DFT results

GaNi$_{4}$Mn$_{4}$Nb$_{4}$Si$_{3}$ in P$\bar{4}$3m
functional: r²SCAN
remark: doubtful; without LO-TO splitting
top zone-centre optical mode: 330 cm^-1

intermetallic FePd$_{2}$Ni in P2/m
functional: EAM (force field)
remark: without LO-TO splitting
top zone-centre optical mode: 255 cm^-1

copper cadmium gallium sulfide (CuCd$_{2}$GaS$_{4}$) in I$\bar{4}$2m
functional: PET-MAD-S 1.6+D3(BJ) (machine-learned potential)
remark: without LO-TO splitting
top zone-centre optical mode: 334 cm^-1

MgZn5SeTe5 in P3m1
functional: PET-OMat-S (machine-learned potential)
remark: without LO-TO splitting
top zone-centre optical mode: 258 cm^-1